Computed values

According to r²SCAN, Nd2Co2SiC (space group Immm, orthorhombic) (remark: 4f moments left out) has a logarithmic derivative of the magnetic moment with respect to volume of 5.50 and a bulk modulus −V(∂P/∂V) of 104 GPa. According to r2SCAN+U, the calcium cobalt tantalum oxide Ca2CoTaO6 (space group P2_1/m, monoclinic) has a B/G of 1.91, a longitudinal sound velocity vL of 7.00 km s⁻¹, a transverse acoustic velocity of 3.89 km s⁻¹, an average sound velocity of 4.34 km s⁻¹, a ΘD of 570 K and a minimum lattice contribution to the thermal conductivity of 1.6 W/mK.